Computed values

* bare W(110) surface, reaction HfCp(NMe2)3 → C11H22HfN3* + H* (by C-H scission; HfCp(NMe2)3 = (cyclopentadienyl)tris(dimethylamido)hafnium) at a full inhibitor layer of ethanol (bound by EtOH → C2H5O* + ½ H2; 6.7 per nm²), less one molecule per cell,, at a gas pressure of 10 Pa, in a 1.48 nm² simulation cell: transition-state theory on rev-vdW-DF2//r2SCAN+rVV10 (remark: not checked against measurements; a product has no bond to the surface, and might desorb; the inhibitors move aside, over an unknown barrier; the reference layer relaxed to a lower form; with estimated vibrations) log10 of the reverse rate constant in s⁻¹ (250 °C) 1.7